formula	space group	case	functional	remark	result	experiment
CuGe2SSe2	Imm2, orthorhombic	-	optB88-vdW	-	near-Fermi-level density of states (DOS, window half-width ≈ 0.2 eV) 0.359 states/eV per atom	-
Au3Cd	I4/mmm, tetragonal	+2% axial strain in the [110] direction	SCAN	-	near-Fermi-level density of states (DOS, window half-width ≈ 0.2 eV) 0.280 states/eV per atom; average Fermi velocity 13.61 10⁵ m/s	-
Mg2B3	C2/m	on the lattice of Mg2C3	DFT-r2SCAN	doubtful: a control may not isolate what it is meant to, or may not be quite as described	near-Fermi-level density of states (DOS, window half-width ≈ 0.2 eV) 0.204 states/eV per atom	-
Ru6PtNi2	P-3m1, trigonal	pressure: 1.5 GPa	HISS	-	near-Fermi-level density of states (DOS, window half-width ≈ 0.2 eV) 0.786 states/eV per atom	-
Nb2MoTe6	C2/m, monoclinic	-	vdW-DF2	doubtful	near-Fermi-level density of states (DOS, window half-width ≈ 0.2 eV) 0.390 states/eV per atom	-
Ba2PdIn7	P-4m2, tetragonal	-	DFT-PBEsol	doubtful	near-Fermi-level density of states (DOS, window half-width ≈ 0.2 eV) 0.385 states/eV per atom	-
Mn3P	P6_322, hexagonal	-	DFT-r2SCAN	not the ground state	near-Fermi-level density of states (DOS, window half-width ≈ 0.2 eV) 0.463 states/eV per atom; spin polarization around the Fermi energy -45.67 %; max. atomic spin moment ms 3.188 μB	-
LiScZrCoCu2Al3	Pm, monoclinic	-	BEEF-vdW	-	near-Fermi-level density of states (DOS, window half-width ≈ 0.2 eV) 0.772 states/eV per atom	-
BaCeCo2O6	P4/mmm, tetragonal	pressure: 4 GPa	optPBE-vdW	-	near-Fermi-level density of states (DOS, window half-width ≈ 0.2 eV) 0.614 states/eV per atom; spin polarization around the Fermi energy -9.28 %	-
Y2Nb3VGe4	C222	-	DFT-r2SCAN	-	near-Fermi-level density of states (DOS, window half-width ≈ 0.2 eV) 0.346 states/eV per atom	-
PdNi2B	Cmcm	+1% biaxial strain in the (001) plane	SCAN	-	near-Fermi-level density of states (DOS, window half-width ≈ 0.2 eV) 0.618 states/eV per atom	-
Ru2CoPt4Cu	P4/mmm, tetragonal	biaxially strained by -1.5% in the (001) plane, cell otherwise fixed	DFT-HSE06	-	near-Fermi-level density of states (DOS, window half-width ≈ 0.2 eV) 0.533 states/eV per atom; spin polarization around the Fermi energy 1.73 %; max. atomic spin moment ms 2.389 μB	-
MoCo7	P-6m2, hexagonal	-	DFT (LDA)	-	near-Fermi-level density of states (DOS, window half-width ≈ 0.2 eV) 1.121 states/eV per atom; spin polarization around the Fermi energy 0.78 %; modulus of rigidity (Hill average) 138.8 GPa; Young's modulus (Voigt–Reuss–Hill average) 358.0 GPa; C11 473.6 GPa; C12 198.8 GPa	-
Pt6GeSi2	Fmmm, orthorhombic	+1.6% equibiaxial strain in (001)	DFT-r2SCAN	-	near-Fermi-level density of states (DOS, window half-width ≈ 0.2 eV) 0.250 states/eV per atom; avg. in-plane stress (+ = tension) 6.444 GPa	-
ZrNbGa4	P6/mmm, hexagonal	-	HSE12	-	near-Fermi-level density of states (DOS, window half-width ≈ 0.2 eV) 0.713 states/eV per atom	-
SrPtGa2Si	I4mm, tetragonal	-	SCAN	-	near-Fermi-level density of states (DOS, window half-width ≈ 0.2 eV) 0.372 states/eV per atom	-
Pd2Pb	P6_3/mmc, hexagonal	+2% equibiaxial strain in (0001)	rSCAN	doubtful: the average over energy may be far from the value at the Fermi level itself, and can even change the other way	near-Fermi-level density of states (DOS, window half-width ≈ 0.2 eV) 0.479 states/eV per atom	-
UGeSe	I4/mmm, tetragonal	+0.5% axial strain in the [001] direction	DFT-HSE06	-	near-Fermi-level density of states (DOS, window half-width ≈ 0.2 eV) 0.182 states/eV per atom; spin polarization around the Fermi energy 8.40 %; max. atomic spin moment ms 1.944 μB	unstrained UGeSe (UGeTe type, I4/mmm): ordered moment = 0.3 μB (for U)
TaTe2	Fmm2, orthorhombic	-	MS1	-	near-Fermi-level density of states (DOS, window half-width ≈ 0.2 eV) 0.892 states/eV per atom; average Fermi velocity 2.715 10⁵ m/s	-
V5OsSi2	P-4m2, tetragonal	-	DFT (LDA)	-	near-Fermi-level density of states (DOS, window half-width ≈ 0.2 eV) 0.503 states/eV per atom	-
Zn3Sn2Se2Te3	C2/m	-	DFT-PBEsol	-	near-Fermi-level density of states (DOS, window half-width ≈ 0.2 eV) 0.233 states/eV per atom; modulus of rigidity (Hill average) 20.40 GPa; Young's modulus (Voigt–Reuss–Hill average) 53.40 GPa; ν (Hill average) 0.308; polycrystalline longitudinal sound velocity 3.321 km s⁻¹; speed of sound (shear waves, polycrystal) 1.747 km s⁻¹	-
AlB2-type PuB2	P6/mmm, hexagonal	+3% [0001] uniaxial strain, lateral dimensions fixed	DFT-HSE06	not the ground state	near-Fermi-level density of states (DOS, window half-width ≈ 0.2 eV) 0.496 states/eV per atom; spin polarization around the Fermi energy 14.77 %; max. atomic spin moment ms 4.422 μB	-
CuO	P63mc	-	DFT (LDA)	-	near-Fermi-level density of states (DOS, window half-width ≈ 0.2 eV) 1.186 states/eV per atom	-
NbSn2S6	C2/m, monoclinic	+3% [001] uniaxial strain, lateral dimensions fixed	HSE06+D3(BJ)	-	near-Fermi-level density of states (DOS, window half-width ≈ 0.2 eV) 0.110 states/eV per atom	-